Simulation summary

| Crystal | Symmetry | Theory | Result |
|---|---|---|---|
| Cl$_6$CsIr | R$\bar{3}$m | r2SCAN+rVV10 | on-site magnetic moment m_Ir 0.90 Bohr magnetons; on-site magnetic moment m_Cl 0.11 Bohr magnetons |
| Tl2FeHfO6 | R3 | r2SCAN+U | 6s orbital population per Tl atom (occupied states) 1.0; Tl 6s-band center vs. E$_F$ (occupied states) -5.67 eV; 6p orbital population per Tl atom (occupied states) 0.7; Tl 6p-band center vs. E$_F$ (occupied states) -4.50 eV; 3d orbital population per Fe atom (occupied states) 5.6; Fe 3d-band center vs. E$_F$ (occupied states) -6.94 eV |
| Cs$_2$F$_{12}$In$_3$Tl | R$\bar{3}$m | r2SCAN shifted to the HSE06 gap | long-wavelength refractive index 1.52; clamped-ion dielectric permittivity ε(∞) 2.32; RI at 589 nm 1.54; optical birefringence (λ → ∞) 0.027; Δn at 589 nm 0.031; Abbe's number 49 |
| KPrTe$_4$ | P4/nbm | r2SCAN+rVV10 | average Bader volume per K atom 22.2 Å^3; average Bader volume per Pr atom 21.6 Å^3; average Bader volume per Te atom 41.6 Å^3 |
| H$_5$NbSr | Pnnm | r2SCAN shifted to the HSE06 gap | clamped-ion dielectric permittivity ε(∞) 26.3; RI at 589 nm 2.32; Δn at 589 nm 0.518; direct optical absorption onset E$_{onset}$ at 1 μm⁻¹ 0.45 eV; computed E$_{onset}$ − E$_g$ 0.12 eV; direct optical absorption onset E$_{onset}$ at 10 μm⁻¹ 0.49 eV |
| Bi$_4$O$_3$Sr$_{10}$ | I4/mmm | r2SCAN+rVV10 | ρλ along the worst axis 201 ×10⁻¹⁶ Ω m² |
| K$_2$O$_4$PuSr | P2/m | r2SCAN+U | formation energy from the elements -2.71 eV per atom |
| purple bronze Mo$_6$O$_{17}$Tl | - | r2SCAN+U | average volume per atom 15.7 Å³ per atom |
| Nb$_3$Te$_6$V | P6$_3$22 | r2SCAN+rVV10 | computed band gap 0.00 eV |
| AcFeO$_3$ | Pm$\bar{3}$m | r2SCAN+U | VB1–VB2 splitting in the spin channel of the VBM 0.00 eV |
| O$_6$PtSr$_2$Y | P2$_1$/c | r2SCAN | modulus of the Pt atomic spin moment with SO coupling 0.00 Bohr magnetons; net spin magnetisation including spin-orbit coupling 0.00 μB per formula unit |
| GePtTm | Pnma | r2SCAN | average Bader volume per Tm atom 14.6 Å^3; average Bader volume per Pt atom 24.3 Å^3; average Bader volume per Ge atom 17.2 Å^3 |
| N$_2$ScZr | R$\bar{3}$m | r2SCAN | average net Bader charge per Sc atom 1.80 e; average net Bader charge per Zr atom 2.08 e; average net Bader charge per N atom -1.94 e |
| PdSSn | Pca2$_1$ | r2SCAN | single-crystal elastic constant C44 38.9 GPa; single-crystal elastic constant C55 45.6 GPa; single-crystal elastic constant C66 41.1 GPa |
| KYP2S6 | P-1 | r2SCAN with spin–orbit coupling | spin splitting of the valence band 0.00 meV; spin-splitting parameter α of the valence band 0.00 eV Å; spin splitting of the conduction band 0.00 meV; k-linear conduction-band spin-splitting coefficient 0.00 eV Å |
| C$_7$H$_4$BClF$_3$KO | P2$_1$/c | r2SCAN+rVV10 | in-plane m$_e$* 13 m₀; electron DOS mass m$_{de}$ 11 m₀; effective density of states for electrons at T = 300 K 9e+20 cm⁻³; CB1–CB2 separation 0.00 eV; hole DOS mass m$_{dh}$ 32 m₀; VB effective density of states at 300 K 4.5e+21 cm⁻³ |